Computed values

crystal & space group & functional & Bader charge on Pd [e] \\
\hline
intermetallic CaPdZn & Pnma, #62 & r2SCAN meta-GGA & -1.24 \\